DFT results

LiTlCl4 (C2/m) by rVV10 => bulk modulus B 20 GPa
Nb2TaV2Al (C2/m) by PET-MAD-S 1.6 (machine-learned potential) => bulk modulus B 151 GPa
Sr6ZnBi2 (P-62m) by MACE-MPA-0 (machine-learned potential) => bulk modulus B 21 GPa
NbPt2 (I4/mmm) by MACE-MPA-0 (machine-learned potential) => bulk modulus B 244 GPa
BaMnCoP2 (I-4m2) by PBEsol => bulk modulus B 97 GPa
Ta2Re4W (C2/m) by PET-OMAD-S (machine-learned potential) => bulk modulus B 300 GPa
TiTaNbMo6 (Fmm2) by PBEsol => bulk modulus B 239 GPa
TiPd4Ni3Ge4 (P-42m) by PBEsol => bulk modulus B 167 GPa
ordered Ba2SiSe0.5S3.5 (P1) by MACE-MPA-0 (machine-learned potential) => bulk modulus B 29 GPa
Mn7As2P2 (Amm2) by PET-OMat-S (machine-learned potential) => bulk modulus B 127 GPa
LaYRu2Si2 (P4mm) by SevenNet-0 (machine-learned potential) => bulk modulus B 63 GPa
MnNi3Ga2 (P-3m1) by r2SCAN => bulk modulus B 162 GPa